DFT results

[rev-vdW-DF2] clean Si(111)-2×2 with adatoms, band of the scissor of PH2 bonded to Si (one mode per cell) at the reacting site after the step PH3(g) → PH2* + H* (at an adatom and the nearest rest atom (bare Si and bare Si)), in-plane cell area of 1.5 nm² (remark: not checked against measurements; the product may have lower forms): out-of-plane IR intensity per cell = 1.6 km/mol
[r2SCAN meta-GGA] non-crystalline In–Ga–Zn oxide with [In]:[Ga]:[Zn] = 3:1:1, In atom (bonded to 5 O; 2.76 Å from the defect) at interstitial H (charge +1; as a hydroxyl; nearest metals In at 2.5 Å, Zn at 2.6 Å, In at 2.8 Å, In at 2.8 Å and Zn at 2.8 Å) (remark: such values missed their lab check, which had only other elements; a learned potential made the glass; includes a lasting rearrangement of the glass; the sign means little, as η is near 1): ¹¹⁵In quadrupolar coupling constant C_Q = -191 MHz, η (EFG) = 0.99
[transition-state theory on HSE06-D3(BJ)//r2SCAN+rVV10] amorphous Al₂O₃ with 7.2 OH/nm², reaction OctPO3H2 → C8H18O3P* + H* (by O-H scission; OctPO3H2 = octylphosphonic acid), 2.22 nm² surface unit cell, gas-phase pressure of 10 Pa (remark: r2SCAN+rVV10 missed its lab check on sticking probabilities; one patch of a glass that a learned potential made; other bonds change too; the slab has a lower form): log10(k_−1/s⁻¹) for the reverse step at 250 °C = 7.8
[PBE0-D3(BJ)//ωB97X-D3(BJ)] the gas-phase dissociative electron attachment e⁻ + GeF4(OH2) → GeF3(OH2) + F⁻ (remark: not checked against measurements): E_th (thermochemical, 0 K) = 1.78 eV
[LAK on r2SCAN geometries] amorphous indium gallium oxide with an atomic In:Ga ratio of 3:1, O atom (bonded to 1 In and 2 Ga; 2.72 Å from the defect) at interstitial H (charge -1; as H on metal; nearest metals Ga at 1.5 Å, Ga at 3.0 Å, In at 3.0 Å, Ga at 3.1 Å and Ga at 3.2 Å) (remark: such values missed their lab check; a learned potential made the glass; usually not the lowest form at this charge): ¹⁷O C_Q = 4.07 MHz
[r2SCAN meta-GGA] amorphous indium gallium oxide with an atomic In:Ga ratio of 1:1, O atom (neighbours In at 2.14 Å (which has 5 O), In at 2.19 Å (6 O), In at 2.23 Å (6 O), In at 2.26 Å (6 O); 2.36 Å from the defect) at an O vacancy (charge +2; the missing O was bonded to 2 In and 1 Ga; nearest metals In at 2.1 Å, Ga at 2.5 Å, In at 2.6 Å, In at 3.2 Å and In at 3.3 Å) (remark: not checked against measurements; a learned potential made the glass; includes a lasting rearrangement of the glass; without the cell's charged background, about 0.2 eV higher per unit of positive charge; with the core hole its sign may differ): initial-state oxygen 1s core-electron binding energy minus its mean value in the film without defects = 0.78 eV, initial-state O 1s core-level binding energy shift relative to the same atom in the defect-free structure = 1.03 eV
[B2GP-PLYP-D3(BJ)//ωB97X-D3(BJ)] appearance of F⁺ from gaseous NbFCl under electron impact (co-products: NbCl + 2 e⁻) (remark: not checked against measurements): E_th (thermochemical, 0 K) = 23.89 eV
[transition-state theory on r2SCAN+rVV10] pristine (100) surface of TiN, reaction [C2H6N]* + Ru(tmm)(CO)3 → [C2H6N]Ru(tmm)(CO)2* + CO (Ru(tmm)(CO)3 = tricarbonyl(trimethylenemethane)ruthenium) at a full inhibitor layer of bis(dimethylamino)dimethylsilane (bound by SiMe2(NMe2)2 → SiC4H12N* + C2H6N*; 1.1 per nm²), 1.78 nm² surface unit cell, gas-phase pressure of 10 Pa (remark: not checked against measurements; its electronic state is in doubt; other bonds change too; with estimated vibrations): log10(k_−1/s⁻¹) for the reverse step at 250 °C = 11.3, E_a for desorption of the gaseous product (Arrhenius, 250 °C) = 0.99 eV, log10 of the frequency factor for desorption of the gaseous product in s⁻¹ at 250 °C = 13.9, log10 of the desorption rate constant of the gaseous product in s⁻¹ at 250 °C = 4.4
[rev-vdW-DF2] bare Ag(111), ordered monolayer of the thiol C12H10S (R-SH → RS* + ½ H2, R = biphenyl-4-yl) (remark: not checked against measurements; without the metal adatoms that real thiolates bind; a small difference, which magnifies errors): differential reaction energy per molecule from 3.47 to 3.97 molecules/nm² (negative = favorable) = -1.1 eV, differential reaction energy per molecule from 3.97 to 4.63 molecules/nm² (negative = favorable) = -1.1 eV
[r2SCAN meta-GGA] amorphous indium zinc oxide with an atomic In:Zn ratio of 1:3, Zn atom (neighbours O at 1.92, 1.95 and 1.99 Å; H at 1.61 Å; nearest metal Zn at 2.50 Å; 1.61 Å from the defect) at an O vacancy holding one H (charge +1; as H on metal; the missing O was bonded to 1 In and 3 Zn; nearest metals Zn at 1.7 Å, In at 2.1 Å, Zn at 2.2 Å, Zn at 2.5 Å and Zn at 3.1 Å) (remark: such values missed their lab check; a learned potential made the glass): QCC C_Q for Zn-67 = 14.2 MHz, η (EFG) = 0.73
[r2SCAN+rVV10] B-substituted wurtzite Al₀.₆₇Sc₀.₃₃N (16.7% cation-site substitution), film orientation (0001), biaxial strain 0%, one Al₂₄Sc₁₆B₈N₄₈ SQS, switching path: uniform, via layered hexagonal: half of the polarisation reversal 2P_s along the c-axis = 102.1 μC/cm², mean anion shift relative to the cation sublattice = 0.922 Å, effective charge of an anion over its travel = -3.00 e
[ωB97M-V//ωB97X-D3(BJ)] gaseous MnMe(CO), name: carbonyl(methyl)manganese (remark: not checked against measurements; a structure keeps a stray imaginary mode): vertical ionization potential = 7.08 eV, adiabatic ionization energy (AIE) = 6.48 eV